DFT results

compound & system & method & remark & result \\
\hline
O-covered Al(111) at a coverage of 7.3 O atoms/nm², starting from the clean surface & lateral cell area of 0.83 nm² & r2SCAN+rVV10 & from a provisional projection & initial-state average ICOHP of the back bonds to Al left unbroken, for surface Al that gains 1 added O neighbors -1.97 eV; mean ICOHP of remaining aluminum–aluminum back bonds after the modification at surface Al attached to 1 added O -1.82 eV \\
NiAl (110) surface, bare before adsorption, with 4.3 × 10¹⁴ I atoms/cm² adsorbed & lateral cell area of 0.92 nm² & r2SCAN+rVV10 & from a provisional projection & ⟨ICOHP⟩ of intact Ni–Al back bonds, before modification, surface Ni sites taking up 1 added I -1.56 eV; ⟨ICOHP⟩ of intact Ni–Al backbonds, after modification, surface Ni with 1 added I -1.44 eV \\
RuAl (110) surface, bare before adsorption, with 16.0 × 10¹⁴ F atoms/cm² adsorbed & lateral cell area of 1.00 nm² & r2SCAN+rVV10 & a rebuilt layer, which a real surface needn't reach; from a provisional projection; r2SCAN+rVV10's magnetism here may be an artefact & ⟨ICOHP⟩ of intact Ru–Al back bonds, before modification, surface Ru sites taking up 1 added F -1.68 eV; ⟨ICOHP⟩ of intact Ru–Al backbonds, after modification, surface Ru with 1 added F -1.27 eV \\
(0001)-oriented α-Al$_{2}$O$_{3}$ with 10.2 HF/nm² adsorbed on a previously adsorbate-free surface & lateral cell area of 1.37 nm² & r2SCAN+rVV10 & a rebuilt layer, which a real surface needn't reach; from a provisional projection & ⟨ICOHP⟩ of intact O–Al back bonds, before modification, surface O sites taking up 1 added H -5.61 eV; ⟨ICOHP⟩ of intact O–Al backbonds, after modification, surface O with 1 added H -4.49 eV \\